Within optB86b-vdW on r²SCAN geometries, substitutional Li on the Zr site (Li(Zr)) in zirconium carbide (ZrC) (space group Fm-3m) (remark: not checked against measurements) is found to have a dissolution energy of Li with elemental bulk Li and Zr as reference states of 6.13 eV.